Calculated properties

When arsenic replacing sulfur (AsS) in enargite-type copper thiophosphate (4b lattice site, (x, y, z) = (0.24, 0.67, 0.62), growth limit where this defect forms most easily) is calculated with r²SCAN with HSE06 band edges, the formation energy at the VBM for charge state 0 is 1.55 eV and the formation energy at the VBM for charge state -1 is 1.88 eV.